DFT results

We ran HSE06 + SOC on n-type carriers in orthorhombic AgScHfS4 in Imma and found that its thermoelectric power at 600 K and a carrier density of 1e+18 cm⁻³ is -517 uV/K, its thermoelectric power at 600 K and a carrier density of 1e+19 cm⁻³ is -325 uV/K, its thermoelectric power at 600 K and a carrier density of 1e+20 cm⁻³ is -171 uV/K and its thermoelectric power at 600 K and a carrier density of 1e+21 cm⁻³ is -81 uV/K.
When rhombohedral Cu3NbSe3S in R3m is calculated with r2SCAN meta-GGA, the u_rms,∥c(Cu, 298 K) is 0.123 Å, the rms displacement of Cu perpendicular to c at 298 K is 0.118 Å, the u_rms,∥c(Nb, 298 K) is 0.082 Å, the rms displacement of Nb perpendicular to c at 298 K is 0.079 Å, the u_rms,∥c(Se, 298 K) is 0.106 Å and the rms displacement of Se perpendicular to c at 298 K is 0.097 Å.
We ran HSE06 + SOC on n-type carriers in trigonal Ca4Ta2O9 in P-3c1 (remark: The electrons are so heavy that they may hop rather than move in bands, which the calculation assumes) and found that its thermoelectric power at 300 K and a carrier density of 1e+18 cm⁻³ is -707 uV/K, its thermoelectric power at 300 K and a carrier density of 1e+19 cm⁻³ is -509 uV/K, its thermoelectric power at 300 K and a carrier density of 1e+20 cm⁻³ is -318 uV/K and its thermoelectric power at 300 K and a carrier density of 1e+21 cm⁻³ is -153 uV/K.
We ran r2SCAN+rVV10 on monoclinic Ti(H2PO4)(PO4) (titanium phosphate dihydrogen phosphate) in P21/c and found that its specific heat at constant volume at 298 K is 0.787 kJ/(kg K).
We ran r2SCAN and r2SCAN+rVV10 on trigonal SrCa2Bi2 in P-3m1 and found that its static εr is 13.
We ran r2SCAN meta-GGA on orthorhombic Pt2NiGe in Fmmm and found that its centroid of the Pt-projected phonon DOS is 110 cm-1, its centroid of the Ni-projected phonon DOS is 175 cm-1 and its centroid of the Ge-projected phonon DOS is 162 cm-1.
When cubic MgTiIrGa in F-43m is calculated with r2SCAN meta-GGA, the per-axis rms displacement of Mg atoms from equilibrium at 0 K is 0.054 Å, the per-axis rms displacement of Ti atoms from equilibrium at 0 K is 0.040 Å, the per-axis rms displacement of Ir atoms from equilibrium at 0 K is 0.029 Å and the per-axis rms displacement of Ga atoms from equilibrium at 0 K is 0.040 Å.
We ran r2SCAN meta-GGA on tetragonal AgHgF4 in I4/mcm and found that its averaged Ag self-IFC is 213 N/m, its averaged Hg self-IFC is 128 N/m and its averaged F self-IFC is 83 N/m.